Simulation summary

Ta2AsP (Pmm2) (2 + 2 superlattice) was studied in r²SCAN, where its mean distance from As to its 6 nearest neighbours equals 2.602 Å.